{"formula": "8-formula-unit perovskite BaTiO3 cell containing 1 Y in place of Ti and 1 H on interstitial sites", "case": "energetically preferred among sampled configurations, mechanically free, P1 structure", "xc": "r2SCAN+rVV10", "remark": "not checked against measurements", "mean Ba–X distance (X = bonded atom) [Å]": 2.869, "minimum first-shell bond length R_min of Ba [Å]": 2.725, "Ba effective coordination number": 11.6, "Δr_max(Ba) from the ideal site [Å]": 0.24, "mean Ti–X distance (X = bonded atom) [Å]": 1.917, "minimum first-shell bond length R_min of Ti [Å]": 1.811}